Calculated properties

We ran r2SCAN+rVV10 on Cl/Ag(100) with 0.8 Cl atoms nm⁻² adsorbed on the originally clean surface (cell area 1.33 nm²) (remark: from a provisional projection) and found that its mean ICOHP of the intact back bonds to Ag before the modification (surface Ag bonded to 1 Cl of the added atoms) is -0.65 eV and its mean ICOHP of the intact back bonds to Ag after the modification (surface Ag bonded to 1 Cl of the added atoms) is -0.61 eV.